Calculated properties

Compound, Space group, Method, Remark, Result
Ba2PdAu3Ga4, No. 115, DFT (r2SCAN), "metallic, and in good metals electrons carry most of the heat", bulk modulus divided by modulus of rigidity 3.58; compressional wave velocity 3.21 km/s; transverse speed of sound 1.45 km/s; Debye velocity 1.63 km/s; θ_Debye 172 K; lower limit of lattice thermal conductivity 0.43 W/m-K
CsAgBrF, No. 186, hybrid DFT (HSE06), -, calculated energy band gap 3.38 eV
Au2Zn2Ga, No. 59, DFT (r2SCAN), -, real part of the relative permittivity at 633 nm -18; imaginary dielectric function ε_2(633 nm) 11
SrMg2Au4Al, No. 166, DFT (r2SCAN), -, "absorption cross section per particle volume (C_abs/V) for a small sphere immersed in water, 400 to 700 nm 14 μm²/μm³; absorption cross section per particle volume (C_abs/V) for a small sphere immersed in water, 700 to 1350 nm 4.2 μm²/μm³"